Calculated properties

When LiCuNb2Se6 (lithium copper niobium selenide) (R3) is calculated with MACE-MPA-0 (machine-learned potential), the highest zone-centre vibration of the computed cell is 342.8 cm⁻¹ and the energy of mixing from CuNbSe3 and LiNbSe3 in the R-3 structure is 4.093 meV/atom.